DFT results

We ran r2SCAN+rVV10 on an orthorhombic (Pca2_1) Hf0.5Zr0.5O2(001) ferroelectric capacitor with Ta-terminated TaN(111) electrodes at zero bias (8 cation planes thick, ordered alloy, rock-salt TaN strained to fit the film, abrupt single-domain model, polarization counted from cubic fluorite, with 1/2 N added for each outermost cation at its top interface, polarized toward the top interface, at the interface that the polarization points toward) (remark: not checked against measurements; an electrode reconstructed; the film became distorted at an interface; the film reconstructed here) and found that its areal density of contacts from the film's Zr to the electrode's Ta is 13.9 per nm², its shortest length of contacts from the film's Zr to the electrode's Ta is 2.97 Å, its mean length of contacts from the film's Zr to the electrode's Ta is 3.55 Å, its areal density of contacts from the film's Hf to the electrode's Ta is 11.4 per nm², its shortest length of contacts from the film's Hf to the electrode's Ta is 3.04 Å and its mean length of contacts from the film's Hf to the electrode's Ta is 3.30 Å.